First-principles data

1. Cu2CdSiSe4 in I-42m: PBEsol (remark: without LO-TO splitting) highest optical phonon frequency at Γ 401 cm-1
2. Rb2MgGeTe4 in I-42m, +0.8% biaxial strain in the (100) plane: r2SCAN (remark: without LO-TO splitting) highest optical phonon frequency at Γ 262 cm-1